amorphous InGaZnO4, O atom (bonded to 1 In and 2 Ga; 3.27 Å from the defect) at interstitial H (charge -1; as a hydroxyl; nearest metals Ga at 2.6 Å, Zn at 2.6 Å, Zn at 2.7 Å, In at 3.0 Å and Ga at 3.2 Å) | HSE06 on r2SCAN geometries (remark: such values missed their lab check; a learned potential made the glass; it may ionize in a larger cell; metals trap two of the electrons, and in HSE06 such forms are almost never as stable as charge +1; includes a lasting rearrangement of the glass) | ¹⁷O C_Q 4.79 MHz
amorphous In-Ga-Zn oxide (In:Ga:Zn = 3:1:1), O atom (bonded to 2 In and 1 Ga; 2.94 Å from the defect) at interstitial H (charge -1; as a hydroxyl; nearest metals In at 2.4 Å, In at 2.5 Å, In at 2.9 Å, Ga at 2.9 Å and Ga at 3.3 Å) | HSE06 on r2SCAN geometries (remark: such values missed their lab check; a learned potential made the glass; metals trap two of the electrons, and in HSE06 such forms are almost never as stable as charge +1) | ¹⁷O C_Q 5.59 MHz